## MgLa4OS6 (P63mc), +3% strain along [0001], no Poisson relaxation
r²SCAN results
theoretical band gap: 3.13 eV

## Hf2LaRbO6 (P4/mmm)
MACE-MPA-0 (machine-learned potential) results
ΔHf: -3.43 eV/atom